Computed values

When a neutral N vacancy (site 4 of 6) in InGa3Al2N6 [P3m1] (36-atom cell) is calculated with DFT-PBE (remark: doubtful), the cell spin magnetic moment is 0.125 Bohr magnetons and the largest local spin magnetic moment μ_spin is 0.016 Bohr magnetons. When the Bi_Te defect in hexagonal Ga2TeSe [P-6m2] (substitution level 1/8) is calculated with vdW-DF-cx (remark: doubtful), the cell spin magnetic moment is 0.425 Bohr magnetons and the largest local spin magnetic moment μ_spin is 0.104 Bohr magnetons. When Ga substituting for C in C [Ia-3] (1 in 32) is calculated with vdW-DF-C09, the cell spin magnetic moment is 0.947 Bohr magnetons and the largest local spin magnetic moment μ_spin is 0.392 Bohr magnetons. When the Li_Mg defect (6-fold site) in hexagonal Sn3Mg2O8 [P6_3mc] (substitution level 1/4) is calculated with mBJ, the cell spin magnetic moment is 1 Bohr magnetons and the largest local spin magnetic moment μ_spin is 0.157 Bohr magnetons. When the C_N defect (next to 3 Si) in hexagonal Sn3Si3N8 [P-6] (substitution level 1/16) is calculated with mBJ, the cell spin magnetic moment is 1 Bohr magnetons and the largest local spin magnetic moment μ_spin is 0.424 Bohr magnetons. When the V_Li⁰ defect in orthorhombic BiLiCl2Br2 [Cmmm] (24 atoms per supercell) is calculated with PBE+D3(BJ) (remark: doubtful: the moment doesn't fit the electron count, so bands are partly filled on this k-mesh), the cell spin magnetic moment is 0.873 Bohr magnetons and the largest local spin magnetic moment μ_spin is 0.098 Bohr magnetons. We ran DFT-r2SCAN on the C_N defect in trigonal MnLi2N2 [P-3m1] (x_C = 6.25%) and found that its cell spin magnetic moment is 23 Bohr magnetons and its largest local spin magnetic moment μ_spin is 2.671 Bohr magnetons. When the Al_P⁰ defect in orthorhombic Al4PAs3 [Pmm2] (-2.4% biaxial strain in the (001) plane, 32-atom supercell) is calculated with DFT-PBEsol (remark: doubtful), the cell spin magnetic moment is 0.204 Bohr magnetons and the largest local spin magnetic moment μ_spin is 0.019 Bohr magnetons. When F substituting for O in TiSiO4 [F-43m] (6.25% F) is calculated with DFT-PBEsol, the cell spin magnetic moment is 1 Bohr magnetons and the largest local spin magnetic moment μ_spin is 0.619 Bohr magnetons. When the V_Se⁰ defect in spinel MnSc2Se4 (28 atoms per supercell) is calculated with DFT-r2SCAN (remark: doubtful: the moment doesn't fit the electron count, so bands are partly filled on this k-mesh), the cell spin magnetic moment is 18.44 Bohr magnetons and the largest local spin magnetic moment μ_spin is 4.381 Bohr magnetons. We ran PW91+U on the V_Cr⁰ defect in cubic Cr2MnO4 [F-43m] (28 atoms per supercell) and found that its cell spin magnetic moment is 18 Bohr magnetons and its largest local spin magnetic moment μ_spin is 4.513 Bohr magnetons. When the V_Ge⁰ defect (site 5 of 6) in monoclinic Ge6Si [C2/m] (42 atoms per supercell) is calculated with DFT-PBEsol (remark: doubtful), the cell spin magnetic moment is 0.078 Bohr magnetons.